Calculated properties

According to r2SCAN+rVV10, a free-standing (0001) film of 10 cation layers cut from wurtzite (P63mc) AlN (bare) (remark: not checked against measurements) has a mean bond length in cation layer 7 (counted from the polarization's positive face) of 1.882 Å, a mean bond length in cation layer 8 (counted from the polarization's positive face) of 1.881 Å, a mean bond length in cation layer 9 (counted from the polarization's positive face) of 1.871 Å and a mean bond length in cation layer 10 (counted from the polarization's positive face) of 1.842 Å.

According to LC-ωPBE-D3(BJ)/SMD//B3LYP-D4 with no outer waters, the aqueous conversion of [MoO2(C2H4NO2)(OH)(H2O)] (distorted octahedral, singlet, ligand bound by 1 O on N and 1 carbonyl O, protonated at amide N) to [MoO2(C2H4NO2)(OH)] (square pyramidal, singlet, ligand bound by 1 O on N and 1 carbonyl O, protonated at amide N) (balanced by liquid water; ligand, in any protonation state: acetohydroxamate) (remark: not checked against measurements) has a standard Gibbs energy change at 25 °C of -2.5 kJ/mol.

At the r2SCAN with HSE06 band edges + a hydrogenic model with r2SCAN's band mass level, Ge on In's site in bixbyite In2O3 [Ia-3] (on the 8a site with 6 O neighbours at a mean 2.18 Å, in the growth that favours it most, with chemical potentials relative to the elements of 0 eV for Ge and -0.51 eV for In) (remark: not checked against measurements) shows a formation energy with Fermi level at valence band top (charge 0) of 0.06 eV.

At the r2SCAN+rVV10 with PBEsol's Born charges and ε∞ level, anatase TiO$_2$:Dy,Ta (1 Dy and 1 Ta at Ti sites, 8-formula-unit cell) (lowest arrangement found, stress-free, space group P1, the ideal anatase cell's axes a ≤ b, single domain at 0 K and fixed strain) (remark: this method missed its lab check; functionals disagree on whether it's polar; the cell is polar, so this may be a frozen ferroelectric's response) shows a mean static permittivity of 45.3, a static permittivity along a of 53.1, a static permittivity along b of 59.8 and a static permittivity along c of 23.0.

According to r2SCAN-D4/SMD//B3LYP-D4, the aqueous In(OH)$_2$(H$_2$O)-OIn(OH)$_2$(H$_2$O) + H$_3$PO$_4$ reaction (In–O cleavage, In$_2$O$_3$ cluster model) (3 further explicit waters, etchant at 1 mol/L, a path on which the metal first binds the new group) (remark: this method missed its lab check; includes the metal's uptake of water; the metal may hold too few waters; forms with a further bridge, which can be much lower, were left out) has a Gibbs energy of the fourth transition state relative to the separated reactants (In-O breaks, 25 °C) of -84.1 kJ/mol and a Gibbs energy of the product complex relative to the separated reactants (25 °C) of -86.9 kJ/mol.

According to r2SCAN-D4/SMD//B3LYP-D4, the aqueous reaction H4F2O3Si3 (SMILES F[Si]1(F)O[SiH2]O[SiH2]O1) + H3PO4 → SiF2(OP(O)(OH)2)(OSiH2OSiH2OH) (undissociated molecules at 1 mol/L in pure water, no explicit solvent) (remark: checked against only a few measurements) has a Gibbs energy of reaction at 25 °C of 8.5 kJ/mol.

At the rev-vdW-DF2 level, the reaction SiCl2(CH3)2* → SiCl(CH3)2* + Cl* on W(110) (remark: this method missed its lab check) shows an activation barrier from the adsorbed reactant of 0.41 eV and an energy of the transition state relative to the gas-phase reactant of -0.29 eV.

At the transition-state theory on rev-vdW-DF2//r2SCAN+rVV10 level, the reaction CoCp2 → C10H9Co* + H* (by C-H scission; CoCp2 = bis(cyclopentadienyl)cobalt) at a full inhibitor layer of acetic acid (bound by AcOH → C2H3O2* + ½ H2; 6.7 per nm²), less one molecule per cell, on clean Cu(111) (1.48 nm² cell, gas at 10 Pa) (remark: not checked against measurements; the inhibitors move aside, over an unknown barrier; with estimated vibrations) shows a Arrhenius activation energy of the reaction from the adsorbed state (250 °C) of 1.95 eV, a log10 of the rate constant of the reaction from the adsorbed state in s⁻¹ (250 °C) of -7.6, a log10 of the reverse rate constant in s⁻¹ (250 °C) of 8.7 and a log10 of the reaction probability per collision (250 °C) of -18.4.